DFT results

## tricarbonyl(2,3-dimethylbutadiene)ruthenium adsorbed on α-cristobalite SiO2(101) with 2.4 OSiMe3 and 2.4 OH per nm², coverage 0.61 per nm², intact
ωB97M-V//r2SCAN+rVV10 results
remark: not checked against measurements; distant slab atoms move, so it may depend on the cell's size; one of several forms of this termination
Ead (negative values indicate attraction to the surface): -0.68 eV